compound  space group  case  method  remark  result
AgNiAlF6  P-31c  at 300 K  r2SCAN+U  -  lattice thermal conductivity 2.2 W/(m K); isotopically pure lattice thermal conductivity 2.2 W/(m K); lattice thermal conductivity in 100 nm grains 2.0 W/(m K); lattice thermal diffusivity 0.85 mm²/s; isochoric heat capacity 2.59 MJ/(m³ K); heat capacity weighted anharmonic linewidth percent of frequency 2.7
potassium barium phosphate (KBaPO4)  Pnma  -  DFT-r2SCAN  without LO-TO splitting  top optical phonon 1077 cm-1
zirconium tungstate (ZrW2O8)  P-3m1  -  r2SCAN and r2SCAN+rVV10  -  electronic permittivity 3.72; ionic permittivity 6.57; refractive index 1.93; birefringence 0.133; reflectance below the gap 0.101; electronic polarisability 18.9 Å³ per formula unit
K5AuAs2  P63/mmc  -  HSE06 + SOC  -  undoped carriers of each sign (600 K) 6.3e+15 per cm³; undoped carriers of each sign (900 K) 2.9e+17 per cm³
YNiB4  I4/mmm  -  DFT-r2SCAN  -  rms displacement along one axis at 298 K (Y) 0.062 Å; rms displacement along one axis at 298 K (Ni) 0.057 Å; rms displacement along one axis at 298 K (B) 0.064 Å
orthorhombic bismuth metasilicate  Cmc2_1  -  DFT-r2SCAN  signs depend on the cell's orientation  electrons' part of the Pockels coefficient (r23) 0.47 pm/V; electrons' part of the Pockels coefficient (r33) 0.25 pm/V; electrons' part of the Pockels coefficient (r42) 0.47 pm/V; electrons' part of the Pockels coefficient (r13) -0.07 pm/V; electrons' part of the Pockels coefficient (r51) -0.06 pm/V
B16Co5  Pmma  at 300 K  DFT-r2SCAN  metallic, and in good metals electrons carry most of the heat; the lattice part leaves out scattering by electrons, so may be too high  lattice thermal conductivity within one 100 nm grain (a) 6.0 W/(m K); lattice thermal conductivity within one 100 nm grain (b) 13 W/(m K); lattice thermal conductivity within one 100 nm grain (c) 8.6 W/(m K)
germanium monoselenide (GeSe)  R-3m  at 600 K  r2SCAN+rVV10  -  cubic forces at classical thermal displacements percent of harmonic 28; four phonon percent of heat carrying phonons scattering 12; tunnelling percent of conductivity 5